ordered Hf0.25Ti0.25Zr0.5SiO4 (C2); PBE; avg. distance from Hf to its 8 NNs: 2.203 Å; avg. distance from Ti to its 8 NNs: 2.155 Å